- non-crystalline In-Ga oxide of metal composition In:Ga = 1:5, Ga atom (with a share of the trapped electrons; neighbours O at 1.89, 1.90 and 2.03 Å; nearest metal In at 2.62 Å; 2.48 Å from the defect) at interstitial H (charge -1; as a hydroxyl; nearest metals Ga at 2.5 Å, Ga at 2.5 Å, Ga at 2.6 Å, Ga at 2.6 Å and Ga at 3.0 Å): r²SCAN (remark: not checked against measurements; a learned potential made the glass; metals trap two of the electrons, and in HSE06 such forms are almost never as stable as charge +1; without the cell's charged background, about 0.2 eV higher per unit of positive charge; with the core hole its sign may differ) initial-state Ga 1s core-level shift (CLS) from the mean Ga binding energy in the defect-free film -0.07 eV, initial-state Ga 1s core-level shift (CLS) from the same atom's binding energy in the pristine structure -0.14 eV